Calculated properties

## Sr3Cu2Ge3 (Cmcm)
DFT (r2SCAN) results
atomic volume: 25 A^3/atom

## Np2AsH2Se (P-3m1)
DFT (r2SCAN) results
atomic volume: 17 A^3/atom

## RbAs2Cl8 (C2/m)
r2SCAN+rVV10 results
hole mass mh at 18 degrees from [101]: 9.5 m_e
b-axis hole effective mass: 23 m_e

## Ac3Os2O10 (C2/m)
hybrid DFT (HSE06) results
calculated VBM–CBM gap: 1.0 eV

## CuIn5Se8 (P-42m)
r2SCAN+rVV10 results
G-modulus: 18.3 GPa
tensile modulus: 47.0 GPa
Poisson's ratio (μ): 0.29
crystal density: 5.48 g/cm³
bulk modulus −V(∂P/∂V): 36.8 GPa
universal anisotropy: 1.2

## Sr2CoHfO6 (P4/mmm)
r2SCAN+U results
remark: metallic, and in good metals electrons carry most of the heat
Pugh's ratio B/G: 1.66
speed of sound (longitudinal): 6.69 km/s
shear sound velocity: 3.87 km/s
mean acoustic wave velocity: 4.29 km/s
Debye temperature (ΘD): 548 K
κL,min: 1.5 W/m·K

## LaY2Mg3Rh2Pt (Amm2)
DFT (r2SCAN) results
density of states at the Fermi energy including spin-orbit interaction: 0.57 per eV per atom
cohesive energy per atom with spin-orbit coupling (SOC): 4.40 eV per atom

## TiCo3H (Pm-3m)
DFT (r2SCAN) results
spectral position of the reflectivity minimum: 430 nm
reflectivity at the dip: 62 %

## C8H16MnN6O8 (P21/c)
r2SCAN+rVV10 shifted to the HSE06 gap results
long-wavelength refractive index: 1.63
optical permittivity ε_opt: 2.66
index of refraction at 589 nm: 1.66
optical birefringence (λ → ∞): 0.329
birefringence Δn at 589 nm: 0.355
V-number: 37

## Mg2Ga (P-62c)
DFT (r2SCAN) results
ε′(633 nm): -21
dielectric loss factor ε″ at 633 nm wavelength: 46

## CoP3O9 (Pccn)
r2SCAN+U results
energy above hull (E_hull): 0.0 meV per atom
crystal density: 3.02 g/cm³

## La2Ti2O7 pyrochlore
r2SCAN shifted to the HSE06 gap results
photon energy hν at the 10 per micron onset of direct absorption: 4.66 eV
589 nm absorption coefficient due to k-conserving transitions: 0.00 per μm
η_max of an ideal 0.5 μm thick solar cell (direct transitions only): 0.0 %

## Fr2AsBr5 (I4mm)
r2SCAN+rVV10 results
minimum As–Br interatomic distance: 2.37 angstrom
minimum Fr–Br interatomic distance: 3.77 angstrom

## Y8Ge3Te4Se (R-3m)
r2SCAN+rVV10 results
hyperbolic window width: 0.00 eV
⟨ε2^inter⟩ (800–2500 nm): 3.5

## Ca2Au3Ga5 (Ibam)
DFT (r2SCAN) results
imaginary part of the interband dielectric function at 3 eV: 9.0
imaginary part of the interband dielectric function at 5 eV: 5.6

## Nb4CAs2 (Pbam)
DFT (r2SCAN) results
DOS(EF): 0.42 per eV per atom